Computed values

Task: estimate the ωB97M-V//ωB97X-D3(BJ) result for the gas-phase dissociation Ta(SH)4⁺ → Ta(SH)3 + SH⁺ (remark: not checked against measurements; a ground state's spin is unsure).
Answer: fragmentation energy at 0 K 7.11 eV

Q: What does ωB97M-V//ωB97X-D3(BJ) give for formation of the SH⁻ fragment ion from gas-phase Ge(SH)$_{4}$⁻ by neutral loss of Ge(SH)$_{3}$ (remark: not checked against measurements)?
A: The fragmentation energy at 0 K is 1.85 eV.

Q: What does ωB97M-V//ωB97X-D3(BJ) give for the gas-phase dissociation SnMe3Et⁺ → SnMe2Et + CH3⁺ (remark: not checked against measurements)?
A: The fragmentation energy at 0 K is 4.60 eV.

Q: What does ωB97M-V//ωB97X-D3(BJ) give for the gas-phase dissociation SiF2(NiPr2)⁻ → SiF2 + NiPr2⁻ (remark: not checked against measurements)?
A: The fragmentation energy at 0 K is 2.95 eV.